Simulation summary

Compound, System, Theory, Remark, Quadrupole coupling C_Q of ⁶⁷Zn [MHz], Field-gradient asymmetry η
amorphous InGaZnO4 of low density (5.24 g/cm³), "Zn atom (bonded to 4 O at 1.94 to 2.02 Å), defect-free, quenched sample 2", r2SCAN, such values missed their lab check; a learned potential made the glass, 53.7, 0.12